{"formula": "an isolated pair of neutral Sr atoms", "case": "lowest electronic state found, spin-unrestricted", "xc": "scalar-relativistic r2SCAN", "Nα − Nβ at R = 3.75 Å": 0.00, "Nα − Nβ at R = 4 Å": 0.00}